Computed values

Calculations on Au4InPd7 (P-43m, No. 215) with OFR2 (remark: doubtful: the cell and its end members may not have kept one structure) yield a ΔE_mix vs. Fm-3m AuIn2 and Fm-3m AuPd2 of -115.5 meV per atom.